BaMgAuGa2 [Imm2] was studied in r²SCAN, where its calculated electronic band gap Eg with SOC included equals 0.00 eV. Within HSE, monoclinic ScYLa2Sb4 [P2/m] is found to have a calculated electronic band gap Eg with SOC included of 0.00 eV. Within r²SCAN, cubic SnFe4P12 [Im-3] is found to have a calculated electronic band gap Eg with SOC included of 0.00 eV. Within HSE, orthorhombic CuSbS [Pmn2_1] is found to have a calculated electronic band gap Eg with SOC included of 0.00 eV.